Simulation summary

MoZrSeTe3 [P3m1] by rev-vdW-DF2 -> ΔH_f -0.6 eV atom⁻¹
PdCo2Fe3 [P-3m1] by r²SCAN -> ΔH_f -0.1 eV atom⁻¹
Mo4SeTe7 [P3m1] by PBE (remark: doubtful: it includes the strain energy of another functional's geometry) -> ΔH_f -0.3 eV atom⁻¹
Mo2CoPtSi2 [R-3m] by PBEsol -> ΔH_f 0.1 eV atom⁻¹
VMnMgO4 [Cmcm] by PBE+U -> ΔH_f -2.4 eV atom⁻¹
Na2SbNbO6 [R-3] by PBE (remark: doubtful: it includes the strain energy of another functional's geometry) -> ΔH_f -2.0 eV atom⁻¹
Sn8Ga8Mn7Zr6 [I4/mmm] by PBE -> ΔH_f -0.1 eV atom⁻¹
Al2NP [R3m] by PBE -> ΔH_f -0.7 eV atom⁻¹
GaSr3PO7 [P63mc] by PBE -> ΔH_f -2.6 eV atom⁻¹
HfSnSe4 [Imma] by MACE-MPA-0 (machine-learned potential) -> ΔH_f -0.8 eV atom⁻¹
AlOsBa2S6 [Fm-3m] by PBEsol -> ΔH_f -1.0 eV atom⁻¹
OsMn3Sc11 [Fm-3m] by PBE -> ΔH_f -0.1 eV atom⁻¹
GaTlSeTe [P4mm] by SCAN (remark: doubtful: it includes the strain energy of another functional's geometry) -> ΔH_f -0.1 eV atom⁻¹
TiPS3, sheet by LDA (remark: doubtful: it includes the strain energy of another functional's geometry) -> ΔH_f -0.9 eV atom⁻¹
6H-perovskite Ru2Ba3NaO9 by MACE-MPA-0 (machine-learned potential) (remark: not the ground state) -> ΔH_f -2.0 eV atom⁻¹
Y2GaH9 [P-3m1] by revPBE (remark: doubtful: it includes the strain energy of another functional's geometry) -> ΔH_f 0.0 eV atom⁻¹